First-principles data

W3Se2S4 (No. 187)
functional: r²SCAN
remark: signs depend on the cell's orientation
NLO coefficient d22: 14.8 pm/V

KGdPdO3 (C2/m), at 300 K
functional: r²SCAN
a-axis lattice thermal conductivity: 4.8 W/(m·K)
κph ∥ b: 4.5 W/(m·K)
phonon thermal conductivity parallel to c: 1.5 W/(m·K)